Simulation summary

* TiO2 (Pbcn), gap: HSE06, wavelength: 405, thickness: 500: r2SCAN with independent particles and HSE06's gap, at 405 nm refractive index at 405 nm, if that lies below the direct gap 2.70, birefringence at 405 nm, if that lies below the direct gap 0.124